Simulation summary

Formula	Symmetry	Theory	Result
triclinic CuWO4	P-1	Boltzmann equation in r²SCAN+U	share of the lattice thermal conductivity that is tunnelling between modes at 300 K by the Boltzmann equation in r2SCAN+U 4.67 %; mean width of the phonons, as a share of their frequency, at 300 K by the Boltzmann equation in r2SCAN+U 1.73 %
Ag1 La3 S7 Sn1	P6_3	AMSET without the carriers' screening of phonons (r²SCAN's bands fitted to HSE06's, with spin-orbit coupling)	share of polar phonons in the pure crystal's scattering of electrons at 900 K 95 %; ratio of the best axis's peak power factor with electrons at 900 K by AMSET to the worst axis's at that doping 5.2; peak power factor with electrons at 900 K by AMSET along the best axis 7.8 μW/(cm K²); conductivity with 10¹⁹ electrons per cm³ at 900 K by AMSET 3 S/cm; mobility with 10¹⁹ electrons per cm³ at 900 K by AMSET 2 cm²/(V s)